First-principles data

RPBE//rev-vdW-DF2 run on RuO(C2H4)F3 adsorbed on Ru(0001) (remark: the same calculation in rev-vdW-DF2 missed its lab check) finished: energy of formation from Ru(s), CH4(g), HF(g), H2O(g) and H2(g) = 3.61 eV